InGaZnO₄ (amorphous), O atom (of a hydroxyl; neighbours Ga at 2.02 Å (which has 5 O), In at 2.28 Å (6 O), In at 2.33 Å (5 O); H at 0.983 Å; 0.98 Å from the defect) at interstitial H (charge +1; as a hydroxyl; nearest metals In at 2.5 Å, In at 2.7 Å, In at 2.7 Å, Ga at 2.7 Å and Ga at 2.8 Å) by r²SCAN ΔSCF (remark: a learned potential made the glass; without the cell's charged background, about 0.2 eV higher per unit of positive charge) → core-level O 1s binding-energy shift (relative to its element's mean in the defect-free film) 1.57 eV